Computed values

r²SCAN+U predicts that norbergite-type Fe₃BO₆ has a heat capacity per unit mass at constant volume and 298 K of 0.622 J/g·K. DFT (r2SCAN) predicts that Er₂O₂S [P3̄m1] has a mean Er on-site force constant of 231 N/m, a mean O on-site force constant of 186 N/m and a mean S on-site force constant of 125 N/m. r²SCAN+rVV10 gives 2H-LaBr₂ [P6₃/mmc] (temperature: 300 K) a median speed of heat-carrying phonons along the highest-κ direction of 1.4 km s⁻¹ and a median τ of heat-carrying phonons along the κ_max direction of 15 ps. DFT (r2SCAN) predicts that GaAl₂Sb₃ [Cc] (remark: signs depend on the cell's orientation) has a d33 coefficient for second-harmonic generation of 128 pm/V, a d11 coefficient for second-harmonic generation of -88.0 pm/V, a d12 coefficient for second-harmonic generation of 87.7 pm/V, a d31 coefficient for second-harmonic generation of -62.6 pm/V, a d32 coefficient for second-harmonic generation of -62.2 pm/V and a d13 coefficient for second-harmonic generation of 0.23 pm/V. HSE06 + SOC gives electron transport in Ca₂MgAs₂ [Cmc2₁] a S (600 K, doping 1e+18 cm⁻³) of -493 uV/K, a S (600 K, doping 1e+19 cm⁻³) of -297 uV/K, a S (600 K, doping 1e+20 cm⁻³) of -126 uV/K and a S (600 K, doping 1e+21 cm⁻³) of -57 uV/K. HSE06 + SOC gives electron transport in orthorhombic GeS₂ a S (300 K, doping 1e+18 cm⁻³) of -621 uV/K, a S (300 K, doping 1e+19 cm⁻³) of -423 uV/K, a S (300 K, doping 1e+20 cm⁻³) of -229 uV/K and a S (300 K, doping 1e+21 cm⁻³) of -66 uV/K. DFT (r2SCAN) predicts that Ba₂HfSnO₆ [Fm3̄m] has a phonon free energy Fph(50 K) of 54 meV per atom, a phonon free energy Fph(100 K) of 52 meV per atom, a phonon free energy Fph(200 K) of 40 meV per atom, a phonon free energy Fph(298 K) of 19 meV per atom, a phonon free energy Fph(600 K) of -84 meV per atom and a phonon free energy Fph(1000 K) of -276 meV per atom. r²SCAN + SOC gives electron transport in La₆CrO₁₂ [R3̄] (remark: The undoped crystal's own electrons and holes change the coefficient by 10 μV/K or more up to 10¹⁸ per cm³ at 600 K and up to 10²⁰ at 900 K, and the second set's often at heavier doping and lower temperature too. Those values, of which some even have their sign reversed, hang on the gap, and on giving electrons and holes the same relaxation time. r2SCAN usually makes a gap too narrow. HSE06 gives these bands a gap of 2.03 eV; The electrons are so heavy that they may hop rather than move in bands, which the calculation assumes) a S (300 K, doping 1e+18 cm⁻³) of -774 uV/K, a S (300 K, doping 1e+19 cm⁻³) of -575 uV/K, a S (300 K, doping 1e+20 cm⁻³) of -377 uV/K and a S (300 K, doping 1e+21 cm⁻³) of -177 uV/K. DFT (r2SCAN) gives NbNiB₂ [Pnma] a per cent change in a-axis length for a unit-cell volume change of 1 per cent of 0.35, a Δb/b (%) per 1% ΔV/V of 0.31 and a percentage change in lattice constant c for a volume change of 1% of 0.33. DFT (r2SCAN) gives L12 PdCu₃ a single-axis rms displacement u_rms (Pd, 0 K) of 0.035 Å and a single-axis rms displacement u_rms (Cu, 0 K) of 0.043 Å. HSE06 + SOC gives Ba₅Sb₄ [Cmce] an equilibrium electron-hole pair density of the undoped crystal at 600 K of 2.6e+17 per cm³ and an equilibrium electron-hole pair density of the undoped crystal at 900 K of 4.5e+18 per cm³. DFT (r2SCAN) predicts that CuBSe₂ [Pna2₁] (temperature: 600 K) has a 100 × F_cubic/F_harmonic at classical thermal displacements of 23, a percentage contribution of four-phonon processes to the scattering of heat-carrying phonons of 11 and a 100 × κC/(κP + κC) of 8. DFT (r2SCAN) predicts that AgRhGeS₄ [Imma] (temperature: 300 K) has a median mean free path of heat carriers of 75 nm, a median group velocity vg of the heat carriers of 2.5 km s⁻¹ and a median τph (heat carriers) of 27 ps. r²SCAN + SOC predicts that electron transport in α-CuInSe₂ (remark: The undoped crystal's own electrons and holes change the coefficient by 10 μV/K or more up to 10¹⁸ per cm³ at 300 K, up to 10¹⁸ at 600 K and up to 10¹⁹ at 900 K, and the second set's often at heavier doping and lower temperature too. Those values hang on the gap, and on giving electrons and holes the same relaxation time. r2SCAN can close a real gap) has a peak relaxation-time-normalized power factor at 300 K of 0.62 ×10¹⁰ W/(m K² s), a peak relaxation-time-normalized power factor at 600 K of 2.1 ×10¹⁰ W/(m K² s) and a peak relaxation-time-normalized power factor at 900 K of 4.3 ×10¹⁰ W/(m K² s). r²SCAN+rVV10 predicts that CeSI [Pbca] (temperature: 300 K) has a frequency at 50% cumulative lattice thermal conductivity of 38 cm⁻¹ and a frequency at 90% cumulative lattice thermal conductivity of 198 cm⁻¹. r²SCAN+rVV10 predicts that KAlTe₂ [I4/mcm] (temperature: 600 K) has a cutoff frequency for 50% of the phonon heat transport in 100 nm grains of 52 cm⁻¹ and a cutoff frequency for 90% of the phonon heat transport in 100 nm grains of 298 cm⁻¹.